Computed values

* STeZr [P6$_{3}$mc]: r²SCAN+rVV10 Zr-site V$_{zz}$ -0.56 ×10²¹ V/m², η of the EFG at Zr 0.01, magnitude of the Zr quadrupole coupling constant 2.40 MHz, highest zero-field quadrupole resonance frequency of the Zr nuclei 0.721 MHz, Te-site V$_{zz}$ -9.45 ×10²¹ V/m², η of the EFG at Te 0.00
* BiNb$_{3}$O$_{24}$P$_{6}$ [R3]: DFT-r2SCAN Bi-site V$_{zz}$ 1.83 ×10²¹ V/m², η of the EFG at Bi 0.00, magnitude of the Bi quadrupole coupling constant 18.6 MHz, highest zero-field quadrupole resonance frequency of the Bi nuclei 3.11 MHz
* Cs$_{2}$LiNp$_{3}$O$_{12}$ [R$\bar{3}$m]: DFT-r2SCAN Cs-site V$_{zz}$ 1.29 ×10²¹ V/m², η of the EFG at Cs 0.00, magnitude of the Cs quadrupole coupling constant 0.107 MHz, highest zero-field quadrupole resonance frequency of the Cs nuclei 0.023 MHz, Li-site V$_{zz}$ 0.021 ×10²¹ V/m², η of the EFG at Li 0.00
* Cl$_{4}$FRb [C2/c]: r²SCAN+rVV10 Rb-site V$_{zz}$ -3.53 ×10²¹ V/m², η of the EFG at Rb 0.93, magnitude of the Rb quadrupole coupling constant 11.4 MHz, highest zero-field quadrupole resonance frequency of the Rb nuclei 6.46 MHz, F-site V$_{zz}$ -9.31 ×10²¹ V/m², η of the EFG at F 0.40
* Ca$_{4}$SnTl$_{3}$ [P4/mmm]: DFT-r2SCAN Sn-site V$_{zz}$ -4.74 ×10²¹ V/m², η of the EFG at Sn 0.00
* Cu$_{3}$F$_{12}$InK$_{2}$ [C2/m]: DFT-r2SCAN K-site V$_{zz}$ -2.70 ×10²¹ V/m², η of the EFG at K 0.40, magnitude of the K quadrupole coupling constant 3.94 MHz, highest zero-field quadrupole resonance frequency of the K nuclei 2.02 MHz, In-site V$_{zz}$ -15.1 ×10²¹ V/m², η of the EFG at In 0.68
* Au$_{4}$BiCa$_{5}$ [P4/mmm]: DFT-r2SCAN Bi-site V$_{zz}$ -35.8 ×10²¹ V/m², η of the EFG at Bi 0.00, magnitude of the Bi quadrupole coupling constant 365 MHz, highest zero-field quadrupole resonance frequency of the Bi nuclei 60.8 MHz
* MnO$_{7}$P$_{2}$Zn [P2$_{1}$/c]: r²SCAN+U Zn-site V$_{zz}$ 6.91 ×10²¹ V/m², η of the EFG at Zn 0.12, magnitude of the Zn quadrupole coupling constant 20.4 MHz, highest zero-field quadrupole resonance frequency of the Zn nuclei 6.09 MHz, Mn-site V$_{zz}$ 3.24 ×10²¹ V/m², η of the EFG at Mn 0.79